Simulation summary

compound  space group  case  method  remark  result
orthorhombic yttrium scandate (YScO3)  No. 74  15 GPa  SevenNet-0+D3(BJ) (machine-learned potential)  -  volume 12 A^3/atom
orthorhombic ordered Sn0.125Ge0.125Si0.75  No. 25  2 GPa  GGA-PBEsol  -  lowest q = 0 optical phonon frequency ν_opt (minus sign if imaginary) 65.33 cm⁻¹
BaZrN2  I-42d  -  OFR2  -  E_f -1.5 eV per atom
orthorhombic Ga5NP3As  No. 44  -  MS2  doubtful: it includes the strain energy of another functional's geometry  E_f -0.3 eV per atom